| Formula | Space group | System | Theory | Remark | Result |
|---|---|---|---|---|---|
| HfZrO4 | Pc | Mn on Hf's site, polar orthorhombic phase, Hf and Zr in alternate (001) planes, charge -1, spin 2, about C1 symmetry, nucleus: Mn with 6 O at 1.93 to 2.44 Å, part of the defect and with the most spin | HSE06 | transition-metal guests' couplings missed their lab check; the orbital term is left out, and may be large | lowest-magnitude ⁵⁵Mn principal HFCC A_ii -50.0 MHz; manganese-55 hyperfine tensor eigenvalue with the second-largest absolute value -140 MHz; strongest principal component of the manganese-55 hyperfine interaction -142 MHz; core-polarization contribution to the ⁵⁵Mn isotropic hyperfine constant -249 MHz |
| oxidative addition of Si₂H₆ at the Rh centre of Rh(Me-amd)(CO)₂ in the gas phase to yield Rh(Me-amd)(SiH₃)₂(CO)₂ | - | Me-amd: N,N'-dimethylacetamidinate | ωB97M-V//ωB97X-D3(BJ) | this method missed its lab check on transition metals' reaction enthalpies | 298 K reaction enthalpy -68.0 kJ/mol; Gibbs free energy of the products relative to the reactants at 100 °C and 1 bar -6.9 kJ/mol; Gibbs free energy of the products relative to the reactants at 200 °C and 1 bar 10.3 kJ/mol; Gibbs free energy of the products relative to the reactants at 300 °C and 1 bar 27.3 kJ/mol; Gibbs free energy of the products relative to the reactants at 400 °C and 1 bar 44.3 kJ/mol |
| α-cristobalite SiO₂(101) slab with 4.9 single Si–OH groups per square nanometer of surface | - | reaction Ga-O-H* + SiMe3(NMe2) → Ga-O-SiMe3* + HNMe2 (next cycle's ligand exchange; following O-H* + GaMe3 → O-GaMe2* + CH4 and then O-GaMe2* + H2O → O-GaMe(OH)* + CH4 and then O-GaMe(OH)* + H2O → O-Ga(OH)2* + CH4; the grafted Ga is bonded to one O and one OH of the surface), simulation cell of area 1.63 nm² | transition-state theory on rev-vdW-DF2//r2SCAN+rVV10 | r2SCAN+rVV10 missed its lab check on barriers; a higher saddle may lie on the way; the barrier may be largely the molecule's release from another site; the starting surface has a lower form | decadic logarithm of the unimolecular rate constant (s⁻¹) for reaction of the adsorbed complex at 100 °C -4.0; decadic logarithm of the unimolecular rate constant (s⁻¹) for reaction of the adsorbed complex at 200 °C -0.7; decadic logarithm of the unimolecular rate constant (s⁻¹) for reaction of the adsorbed complex at 300 °C 1.5; decadic logarithm of the unimolecular rate constant (s⁻¹) for reaction of the adsorbed complex at 400 °C 3.0 |
| reaction Si2Cl6* → 2 SiCl3* on Co/Si-terminated CoSi(100) precovered with 1.3 iPr-amd per nm² | - | 1.56 nm² cell, iPr-amd: N,N'-diisopropylacetamidinate | optB88-vdW//rev-vdW-DF2 | the same calculation in rev-vdW-DF2 missed its lab check on clean surfaces' barriers; only an estimate, as no saddle converged | activation barrier relative to the adsorbed reactant 0.62 eV; E_TS relative to the gas-phase reactant -0.93 eV |
| a bilayer of GaSe-type Ga2SSe (S-Ga-Ga-Se from the bottom) on PtSe2 in AbC BccB stacking | - | sites lettered from the bottom, anions in capitals, strained to a common lattice | rev-vdW-DF2 | not checked against measurements | energy of the valence band top measured from the vacuum level above -5.457 eV; conduction band edge E_c relative to the vacuum level on the upper side -4.210 eV |
| wurtzite-type AlN with magnesium substituted on 8.33% and germanium on 8.33% of the cation sites | - | zero stress, one Al₄₀Mg₄Ge₄N₄₈ SQS supercell, coherent switching path through the planar layered-hexagonal structure | r2SCAN+rVV10 | - | volume per cation site at the transition state 19.97 Å3; (c/a)_TS 1.296; calculated band-gap energy (at the transition state) 2.81 eV |
| In | I4/mmm | body-centred tetragonal structure, in shear on (011) along [11-1], other stresses relaxed | r2SCAN | in r2SCAN the structure is unstable, or nearly so, even before it's strained; so low a stress is rough, and there may be a later peak | τ_true(γ = 4.8%) 0.12 GPa |
| MgZnO2 (Pmc21) with Ge on 12.5% of the Zn sites (2.6×10²¹ cm⁻³) | - | ordered alloy, periodic array of neutral dopants, at the undoped r2SCAN lattice, site symmetry m, no spin-orbit coupling | TASK on r2SCAN geometries | not checked against measurements; the host is distorted throughout the cell; another form is close in energy, and other methods may prefer it | doped-to-undoped conduction band velocity ratio at the filling level for one electron per dopant, corrected for supercell band folding 0.81; Bloch spectral weight of the unfolded CB where E_F would lie if each dopant donated one electron 79 %; Ge-projected weight of the conduction band at the E_F expected for one electron per dopant 6.8 %; contribution of the replaced host atom to the conduction band before doping, at the Fermi level for one electron per dopant 4.3 % |
| a-InGaZnO₄ | - | metal with a share of the trapped electrons at interstitial H (charge -1; with two electrons trapped on metals) | LAK ΔSCF on r2SCAN geometries | not checked against measurements; a learned potential made the glass; without the cell's charged background, about 0.2 eV higher per unit of positive charge; some sites may ionize in a larger cell; some sites aren't minima in HSE06; most sites include a lasting rearrangement of the glass; most sites are probably less stable than at charge +1 | average In 3d binding energy shift for 68 sites occupied by In, with respect to the In average in the defect-free film -0.46 eV; In 3d XPS binding-energy shift from the element's average in the defect-free film (lowest of 68 sites occupied by In) -1.15 eV; In 3d core-level shift (CLS) from the mean In 3d BE of the defect-free film, maximum across the 68 sites that are In 0.40 eV; site-averaged In 3d CLS in 3-fold oxygen coordination (19 sites, site BE minus mean In BE in the defect-free film) -0.33 eV |
| β-Si3N4 | P63/m | Pd on Si's site, charge +1, spin 1/2, about Cs symmetry, nucleus: Si with 4 N at 1.71 to 1.75 Å, 3.13 Å from the atom with the most spin | PBEsol on HSE06 geometries | - | atomic spin population (Voronoi partitioning) 0.004 electrons |
| protonolysis reaction Zn(C₂H₅)₂(g) + H₂O₂(g) → Zn(C₂H₅)(OOH)(g) + C₂H₆(g) | - | - | PW6B95-D3(BJ)//ωB97X-D3(BJ) | the same calculation in ωB97M-V missed its lab check on activation energies | activation enthalpy ΔH‡ at 298 K for the singlet pathway from isolated reactants 51.6 kJ/mol |
| reaction cyclo[C(CH2)CCHCHCH]* → cyclo[CCCHCHCH]* + CH2* on Si-terminated ZrSi2(021) (axes c < a < b) | - | - | r2SCAN+rVV10//rev-vdW-DF2 | the same calculation in rev-vdW-DF2 missed its lab check; the barrier may be far too high, as the path may not begin at the reactant's lowest pose | activation barrier relative to the adsorbed reactant 1.49 eV |
| a-In-Zn-O (cation ratio In:Zn = 1:5) | - | O atom (bonded to 2 In and 2 Zn; 2.99 Å from the defect) at interstitial H (charge +1; as a hydroxyl; nearest metals Zn at 2.3 Å, Zn at 2.4 Å, Zn at 2.5 Å, Zn at 2.6 Å and Zn at 3.1 Å) | r2SCAN | such values missed their lab check; a learned potential made the glass; the sign means little, as η is near 1 | ¹⁷O C_Q -2.35 MHz; η_Q 0.90 |
| bare (110) face of In₀.₅Ga₀.₅As | - | C atom (bonded to H and 2 C; one of 3 alike) of intact adsorbed pyridine, surface coverage 0.69 nm⁻² | HSE06 ΔSCF on r2SCAN+rVV10 geometries | not checked against measurements; the alloy is an ordered stand-in; less sure, as electrons probably drifted into a level that the hole pulls down | ΔE_B(C 1s) vs. C bonded to H and 2 C in pyridine gas, averaged over 3 such atoms -0.44 eV |
| rock-salt magnesium oxide | - | sulfur-for-oxygen substitution, charge +1, spin 1/2, about D2h symmetry, nucleus: Mg with 6 O at 2.07 to 2.18 Å, 4.73 Å from the atom with the most spin, mean of 4 alike | r2SCAN on HSE06 geometries | - | ²⁵Mg quadrupolar coupling constant C_Q 2.08 MHz; atomic spin population (Voronoi partitioning) 0.001 electrons |
| hydroxylated monoclinic HfO2(-111), with 2.3 terminal OH, 2.3 bridging OH and 2.3 H2O per nm² | - | surface Hf atom (bonded to 6 O, and to F of the adsorbate; 2.7 Å below the adsorbate-free surface's top heavy atom; one of 2 alike) beside reacted hexafluorobutadiene (split into F (on Hf) and C4F5 (on O)), coverage 0.76 per nm² | PBEsol ΔSCF on r2SCAN+rVV10 geometries | its lab check passed, but had no case like this; its calibration, in a metal, may not carry over; other products may be lower; less sure for a transition metal in a compound | E_B(Hf 4f7/2) (adsorbate-free surface E_vac = 0, calibrated to one experimental line) 20.60 eV |